Calculated properties

Task: estimate the r²SCAN+rVV10 result for C₁₇H₁₂ClNO (space group P1̄, no. 2).
Answer: convex hull distance ΔE_hull 215 meV per atom, cohesive energy per atom 5.33 eV atom⁻¹ and mass density 1.47 g/cc